We ran r2SCAN+rVV10 with HSE06 band edges on hexagonal AlN(101̄0)/rhombohedral TlBiS₂(101̄1) (remark: this method missed its lab check) and found that its conduction band discontinuity ΔEc (positive if higher in AlN) is 3.44 eV.

When cubic TiPtGe(100)/cubic PbS(100) is calculated with r2SCAN+rVV10 with HSE06 band edges (remark: this method missed its lab check), the conduction band discontinuity ΔEc (positive if higher in TiPtGe) is 1.53 eV.

When R-3m YOF(0001) on R-3m Bi2Te2Se(0001) is calculated with r2SCAN+rVV10 with HSE06 band edges (remark: this method missed its lab check), the conduction band discontinuity ΔEc (positive if higher in YOF) is 4.10 eV.

We ran r2SCAN+rVV10 with HSE06 band edges on Pbcn CaB2O4(101) on Pnma BiF3(010) (remark: this method missed its lab check) and found that its conduction band discontinuity ΔEc (positive if higher in CaB₂O₄) is 2.37 eV.

We ran r2SCAN+rVV10 with HSE06 band edges on hexagonal BN(0001)/orthorhombic PbCl₂(001) and found that its conduction band discontinuity ΔEc (positive if higher in BN) is 1.55 eV.

When tetragonal AlInAs₂(112) [zincblende (110)]/rhombohedral double perovskite Ba₂BiSbO₆(112̄0) is calculated with r2SCAN+rVV10 with HSE06 band edges (remark: this method missed its lab check), the conduction band discontinuity ΔEc (positive if higher in AlInAs₂) is -0.25 eV.

We ran r2SCAN+rVV10 with HSE06 band edges on tetragonal Pb₂ZrTiO₆(110) [perovskite (100)]/orthorhombic SrZrO₃(010) (remark: this method missed its lab check) and found that its conduction band discontinuity ΔEc (positive if higher in Pb₂ZrTiO₆) is -1.16 eV.

We ran HSE06 on tetragonal AlInP₂(112) [zincblende (110)]/cubic SiGe(110), coincidence cell 2 (remark: not checked against measurements) and found that its conduction band discontinuity ΔEc (positive if higher in AlInP₂) is 0.28 eV.

We ran r2SCAN+rVV10 with HSE06 band edges on HfO₂(001) [Pbca]/cubic Bi₄Si₃O₁₂(100) (remark: this method missed its lab check) and found that its conduction band discontinuity ΔEc (positive if higher in HfO₂) is 0.33 eV.

We ran r2SCAN+rVV10 on tetragonal AgAlS₂(101)/tetragonal ZnSiAs₂(101) (remark: this method missed its lab check) and found that its conduction band discontinuity ΔEc (positive if higher in AgAlS₂) is 0.43 eV.

We ran r2SCAN+rVV10 with HSE06 band edges on tetragonal Bi₂O₂Se(101)/α-CaF₂(111) and found that its conduction band discontinuity ΔEc (positive if higher in Bi₂O₂Se) is -3.67 eV.

When tetragonal Bi₂O₂Se(101)/hexagonal ZnS(101̄0) [4H polytype] is calculated with r2SCAN+rVV10 with HSE06 band edges (remark: this method missed its lab check), the conduction band discontinuity ΔEc (positive if higher in Bi₂O₂Se) is -2.27 eV.

When rhombohedral GeTe(112̄0)/Nowotny–Juza LiZnN(110) is calculated with r2SCAN+rVV10 with HSE06 band edges (remark: this method missed its lab check), the conduction band discontinuity ΔEc (positive if higher in GeTe) is 0.00 eV.

We ran HSE06 on cubic AlP(111)A/cubic GaAs(111)B, coincidence cell 3 (remark: not checked against measurements) and found that its conduction band discontinuity ΔEc (positive if higher in AlP) is -0.25 eV.

We ran r2SCAN+rVV10 with HSE06 band edges on monoclinic Bi₂Se₃O₁₀(100)/β-BiF₃(101) (remark: this method missed its lab check) and found that its conduction band discontinuity ΔEc (positive if higher in Bi₂Se₃O₁₀) is -0.54 eV.

When Fm-3m PbSe(110) on I-43d Bi4Si3O12(110) is calculated with r2SCAN+rVV10 with HSE06 band edges (remark: this method missed its lab check), the conduction band discontinuity ΔEc (positive if higher in PbSe) is -1.83 eV.